Simulation summary

- CuMgLaP₂ [P3m1]: r2SCAN band-gap shift per unit pressure -11.0 meV/GPa, calculated band-gap deformation potential dE_g/d ln V 0.88 eV, calculated derivative of the smallest direct gap with respect to ln V 1.10 eV, bulk modulus 80.3 GPa
- U₂CdRb₂Te₆ [C2/m]: r2SCAN+rVV10 E_hull 63 meV atom⁻¹, E_coh per atom 3.71 eV/atom, theoretical density 5.85 g/cm³, DFT+SOC formation energy -0.982 eV/atom